{"compound": "InB2N3", "system": "neutral N vacancy in a sheet, 24-atom cell", "method": "HSE06@PBE", "remark": "doubtful", "electron affinity [eV]": 2.90}
{"compound": "rhombohedral lead tin telluride (PbSnTe₂)", "space_group": "#166", "system": "(112̄0) face, d_slab = 8.9 Å", "method": "LDA", "electron affinity [eV]": 4.20}
{"compound": "triclinic CSi₇", "space_group": "#1", "system": "neutral Si_C, biaxially strained by -0.75% in the ordered crystal's own (001) plane, supercell of 32 atoms, carbon-rich", "method": "GGA-PBEsol", "ΔE_f [eV]": -0.99}
{"compound": "TiTaRu2", "space_group": "P4/mmm", "system": "(110) surface, 6.5 Å film", "method": "GGA-PBEsol", "surface energy [J m-2]": 2.60}
{"compound": "cubic sodium cadmium sulfide (Na₂Cd₃S₄)", "space_group": "#215", "system": "Sr_Na (site 2 of 2), substituted fraction x = 1/8", "method": "GGA-PBE", "remark": "doubtful: it includes the strain energy of another functional's geometry", "ΔE_sub [eV]": -1.11}
{"compound": "Y2CoAgBi2", "space_group": "R3m", "system": "Hf substituting for Y (next to 1 Co), 1 in 8", "method": "GGA-PBEsol", "ΔE_sub [eV]": 1.62}
{"compound": "rhombohedral KNbO₃", "space_group": "#160", "system": "W_Nb, substituted fraction x = 1/7", "method": "GGA-PBE", "cell parameter a [Å]": 5.685, "c-axis length [Å]": 6.965, "average bond length at the dopant site (3 nearest neighbors) [Å]": 1.960, "change in average atomic volume [%]": -3.045}
{"compound": "trigonal SrGe₂", "system": "(112̄0) face, d_slab = 8.4 Å", "method": "PET-OMat-S (machine-learned potential)", "surface energy [J m-2]": 0.64}
{"compound": "orthorhombic platinum palladium silicide (PtPdSi₂)", "space_group": "#26", "system": "(010) face, d_slab = 6.1 Å", "method": "GGA-PBE", "E_vac − E_F [eV]": 4.89}
{"compound": "monoclinic WMo₂S₃Se₃", "space_group": "#8", "system": "sheet, 2L", "method": "PBE+D3(BJ)", "mean distance to the closest neighbouring atom [Å]": 2.446, "separation of the outermost nuclei along the surface normal [Å]": 9.484, "average layer spacing d_avg [Å]": 6.231}
{"compound": "rhombohedral Al4C3", "space_group": "R-3m", "system": "N substituting for C (4-fold site), under -1.5% of biaxial strain in the (0001) plane, 1 in 12", "method": "PBE0", "remark": "doubtful", "total spin moment per cell [μB]": 0.000, "largest on-site spin moment [μB]": 0.000}
{"compound": "HfZrO4", "space_group": "Pban", "method": "GGA-PBE", "cell volume per atom [Å³ per atom]": 11.4}